Calculated properties

Within DFT-PBEsol, Cd substituting for Cu (4-fold site) in Cu5ZnO8 [I-4m2] (1 in 10) is found to have a substitution energy of -0.7 eV.
Within DFT-HSE06, tetragonal Fr$_{2}$MgF$_{4}$(100) [I4/mmm, #139] (4.2 Å slab) is found to have a computed smallest direct gap of 6.661 eV.
hexagonal KPbP [P6$_{3}$mc, #186] was studied in SevenNet-0 (machine-learned potential), where its formation energy equals -0.2 eV/atom.
Within DFT-r2SCAN, Au2LiPO4 [I-4] is found to have a density of 8.291 g/cm³, a mean distance to the nearest neighbour of 1.810 Å, a lattice constant a of 4.901 Å, a lattice constant c of 8.270 Å and a mean distance from Au to its 4 nearest neighbours of 2.422 Å.